With harmonic transition-state theory on r2SCAN+rVV10//rev-vdW-DF2, we obtain for the reaction Si2H6* → SiH3SiH2* + H* on Si-terminated tetragonal MoSi2(112) precovered with 4.0 N(CH3)2 per nm² (1.24 nm² of surface per periodic cell) (remark: the same calculation in rev-vdW-DF2 missed its lab check on clean surfaces' barriers; the barrier may be too high, as the path starts above the reactants' lowest state; the saddle is mainly another motion than the bond's breaking) a log10 of the forward rate constant in s⁻¹ (200 °C) of 0.3, a log10 of the forward rate constant in s⁻¹ (300 °C) of 2.1, a log10 of the forward rate constant in s⁻¹ (400 °C) of 3.4, a log10 of the backward rate constant in s⁻¹ (300 °C, per site at unit coverages) of -0.6 and a log10 of the reaction probability per collision from the gas (300 °C, if the layer doesn't block it) of -10.4.

With harmonic transition-state theory on rev-vdW-DF2, we obtain for the Rh(111) surface reaction H* + Zn(C₂H₅)* → C₂H₆* + Zn* (remark: this method missed its lab check on barriers; a lower path, on which other bonds change too, may exist) a log10 of the forward rate constant in s⁻¹ (200 °C, per site at unit coverages) of 0.5, a log10 of the forward rate constant in s⁻¹ (300 °C, per site at unit coverages) of 2.6, a log10 of the forward rate constant in s⁻¹ (400 °C, per site at unit coverages) of 4.1 and a log10 of the backward rate constant in s⁻¹ (300 °C, per site at unit coverages) of 1.4.